DFT results

Crystal & System & Functional & Remark & ¹⁷O quadrupolar coupling constant C_Q [MHz] \\
\hline
amorphous InGaZnO₄ generated with a cooling rate of 3 K/ps & O atom (bonded to 1 Ga and 2 Zn; 3.98 Å from the defect) at an O vacancy holding one H (charge -1; as H on metal; the missing O was bonded to 1 In, 1 Ga and 1 Zn; nearest metals In at 1.7 Å, Ga at 1.8 Å, Zn at 2.1 Å, Zn at 2.8 Å and Ga at 3.1 Å) & LAK on r2SCAN geometries & such values missed their lab check; a learned potential made the glass; metals trap two of the electrons, and in HSE06 such forms are almost never as stable as charge +1 & 4.23 \\